Calculations on an In atom (bonded to 5 O; 3.19 Å from the defect) (the lower in coupling of 2 such) at interstitial H (charge +1; as a hydroxyl; nearest metals In at 2.5 Å, In at 2.6 Å, In at 2.7 Å, In at 2.8 Å and In at 3.2 Å) in amorphous InZnO_x (In/Zn = 5/1) with DFT-r2SCAN (remark: such values missed their lab check, which had only other elements; a learned potential made the glass) yield a quadrupole coupling C_Q of ¹¹⁵In of 187 MHz and a field-gradient asymmetry η of 0.36.
Calculations on the band of the O-H stretch of weakly hydrogen-bonded OH bonded to two Al (one mode per cell) at the reacting site after the step O-H* + Hf(MeCp)2Me(OMe) → O-Hf(MeCp)2(OMe)* + CH4 on hydroxylated α-Al2O3(0001), with 15.3 bridging OH per nm² (1.4 nm² cell) with rev-vdW-DF2 (remark: not checked against measurements; the product may have lower forms) yield an infrared intensity (per cell, field normal to the surface) of 22 km/mol.
With DFT-r2SCAN, we obtain for GaSb (space group F-43m) (uniaxial tension along [111] superimposed on a constant hydrostatic tensile stress of 2 GPa, other stress components relaxed, stress and strain relative to the hydrostatic state) a true tensile stress (at 1% tensile strain) of 0.89 GPa, a true tensile stress (at 2.5% tensile strain) of 2.21 GPa, a true tensile stress (at 5% tensile strain) of 4.14 GPa, a true tensile stress (at 7.5% tensile strain) of 5.72 GPa, a true tensile stress (at 10% tensile strain) of 6.84 GPa and a true tensile stress (at 12.5% tensile strain) of 7.50 GPa.
With DFT-HSE06, we obtain for Ba on Hf's site next to a vacancy of O in monoclinic HfO2 (space group P21/c) (charge -1, spin 1/2, on the O site with 3 Hf at a mean 2.08 Å, about C1 symmetry, nucleus: Hf with 7 O at 2.03 to 2.26 Å, 3.5 Å from the atom with the most spin) a net spin on the atom (in its Voronoi cell) of 0.007 electrons and a net d spin on the atom (in its PAW sphere) of 0.005 electrons.